DFT results

Formula & System & Theory & Remark & ⁶⁷Zn quadrupolar coupling constant C_Q [MHz] \\
\hline
low-density a-InGaZnO$_{4}$ model with ρ = 5.53 g·cm⁻³ & Zn atom (bonded to 4 O at 1.94 to 2.04 Å) (the 2nd highest in coupling of 3 such), defect-free, melt-quenched sample 1 & r²SCAN with semicore states & such values missed their lab check; a learned potential made the glass & 14.1 \\